Calculated properties

HSE06 predicts that CsInS2 in C2/c has a calculated min. direct gap of 3.571 eV.
r2SCAN gives W2YNaO8 in I-4, #82 (on the lattice of NaBiW2O8) a softest optical mode frequency at q = 0 (negative if unstable) of 85.80 1/cm.
AM05 gives NbSr2O4 in I4/mmm, #139 (at 5 GPa) a density of states within about 0.2 eV of the Fermi energy of 0.392 states/eV per atom.
HSE06 gives W4ZrSc in F-43m, #216 (-1.5% biaxial strain in the (111) plane) (remark: without LO-TO splitting) a highest phonon wavenumber at q = 0 (without LO–TO splitting) of 263 1/cm.